DFT results

SevenNet-l3i5 (machine-learned potential) run on cubic Cu2NiPb (#225) finished: softest optical mode frequency at q = 0 (negative if unstable) = 74.78 cm⁻¹